Simulation summary

formula; space group; method; volume-normalised absorption cross-section of a small spherical particle in water over 400–700 nm [μm²/μm³]; volume-normalised absorption cross-section of a small spherical particle in water over 700–1350 nm [μm²/μm³]
Ag1 Ba2 Ga4 Pd3; P-4m2; r2SCAN meta-GGA; 32; 4.5
Ga1 N1 Sc2 V1; P4/mmm; r2SCAN meta-GGA; 13; 5.0
Nb3Pd2; I4/mmm; r2SCAN meta-GGA; 13; 3.2
Ca12 Rh5; I4/m; r2SCAN meta-GGA; 25; 6.1